Computed values

Within DFT (PBEsol), As replacing Se (AsSe) in Sn$_2$CdSeTe$_2$ [No. 156] (on 1 of 4 sublattice sites) is found to have a substitution energy of 0.95 eV.
Within DFT (PBEsol), P replacing S (PS) (site 2 of 4) in ordered ZnS$_{0.8}$Te$_{0.2}$ [No. 8] (on 1 of 12 sublattice sites) is found to have a substitution energy of 1.77 eV.
Within PW91, Hf replacing Zr (HfZr) in ZrTi$_2$N$_3$ [No. 164] (on 1 of 4 sublattice sites) (remark: doubtful: it includes the strain energy of another functional's geometry) is found to have a substitution energy of 0.02 eV.
Within MS2, Sb replacing Si (SbSi) in nickel(II) orthosilicate [No. 227] (on 1 of 4 sublattice sites) (remark: doubtful: it includes the strain energy of another functional's geometry) is found to have a substitution energy of 5.24 eV.
Within DFT (r2SCAN), P replacing As (PAs) in chalcopyrite magnesium silicon arsenide (on 1 of 16 sublattice sites) is found to have a substitution energy of -0.17 eV.
Ti substituting for Bi (site 1 of 3) in Bi3SbSe3Te3 [P1] (1 in 9) was studied in SevenNet-0+D3(BJ) (machine-learned potential), where its substitution energy equals -1.61 eV.
Within DFT (PBEsol), Ti replacing Hf (TiHf) in Hf$_2$Au [No. 139] (-0.75% biaxial strain in the (001) plane, 1/18 doping) is found to have a substitution energy of 0.23 eV.
Within DFT (r2SCAN), Hf substituting for Nb in A15 Nb3Al [Pm-3n] (1 in 24) is found to have a substitution energy of 0.07 eV.
In replacing Sn (InSn) in ordered Sn$_{0.2}$Si$_{0.8}$C [No. 156] (on 1 of 4 sublattice sites) was studied in RPBE (remark: doubtful: it includes the strain energy of another functional's geometry), where its substitution energy equals 0.65 eV.
Within PET-OMAD-S (machine-learned potential), C replacing P (CP) (next to 4 Ga) in Ga$_5$AlP$_6$ [No. 21] (on 1 of 12 sublattice sites) is found to have a substitution energy of 2.62 eV.
P replacing Ge (PGe) in ordered Ge$_{0.25}$Si$_{0.75}$ [No. 156] (-1.5% biaxial strain in the (0001) plane, 1/9 doping) was studied in DFT (PBE), where its substitution energy equals 0.18 eV.
P replacing Ge (PGe) in Si$_4$GeC$_3$ [No. 215] (on 1 of 4 sublattice sites) was studied in r2SCAN+rVV10 (remark: doubtful: it includes the strain energy of another functional's geometry), where its substitution energy equals -2.59 eV.
Within LAK, As substituting for Ge in Hf3Ge2 [P4/mbm] (1 in 12) (remark: doubtful: it includes the strain energy of another functional's geometry) is found to have a substitution energy of -0.54 eV.
Pb replacing Sc (PbSc) (site 2 of 2) in YSc$_2$InN$_4$ [No. 119] (on 1 of 8 sublattice sites) was studied in DFT (PBE), where its substitution energy equals 6.58 eV.
Within DFT (PBEsol), Nb substituting for Hf (site 2 of 2) in WHfO4 [Pmmm] (1 in 6) (remark: doubtful: the cells may differ in a second way, such as a distortion that only some of them made, so their differences needn't come from the stated change) is found to have a substitution energy of 2.20 eV.
P substituting for As in CuPt-ordered Ga2AsSb [R3m] (1 in 7) was studied in PET-OMAD-S (machine-learned potential), where its substitution energy equals -0.01 eV.
As substituting for Sn in rock-salt SnSb [Fm-3m] (1 in 16) was studied in DFT (PBEsol), where its substitution energy equals 0.34 eV.
Within DFT (PBEsol), Se replacing Sb (SeSb) in gallium antimonide [No. 119] (+3% biaxial strain in the (001) plane, 1/16 doping) (remark: doubtful) is found to have a substitution energy of -0.04 eV.
Within rSCAN, Y replacing Sr (YSr) in cubic perovskite strontium titanium oxide (on 1 of 8 sublattice sites) (remark: doubtful: it includes the strain energy of another functional's geometry) is found to have a substitution energy of -0.16 eV.
W replacing Nb (WNb) (site 1 of 2) in ordered Ta$_{0.5}$Nb$_{0.5}$N [No. 187] (on 1 of 12 sublattice sites) was studied in DFT-LDA (remark: doubtful: it includes the strain energy of another functional's geometry), where its substitution energy equals 1.58 eV.
Bi replacing Pb (BiPb) in Ca$_3$PbF$_8$ [No. 123] (on 1 of 4 sublattice sites) was studied in PBE+D3(BJ) (remark: doubtful: it includes the strain energy of another functional's geometry), where its substitution energy equals 2.49 eV.
Within PET-OMAD-S (machine-learned potential), B replacing C (BC) (site 6 of 6) in MoSi$_5$C$_6$ [No. 8] (on 1 of 18 sublattice sites) is found to have a substitution energy of 0.58 eV.
S replacing N (SN) (site 1 of 4) in alpha-silicon nitride [No. 159] (on 1 of 16 sublattice sites) was studied in PW91 (remark: doubtful: it includes the strain energy of another functional's geometry), where its substitution energy equals 5.52 eV.
Within DFT (PBE), Ti replacing Mn (TiMn) in MnNbO$_4$ [No. 65] (on 1 of 4 sublattice sites) (remark: not the ground state) is found to have a substitution energy of -3.75 eV.